AlH3(N(CH3)3) adsorbed on Al-terminated NiAl(100) by rev-vdW-DF2 => ΔE_ZPE upon adsorption 0.07 eV, Δφ on adsorption at 1.0 nm² per adsorbate -1.58 eV, top harmonic vibrational frequency of the adsorbed species 3043 1/cm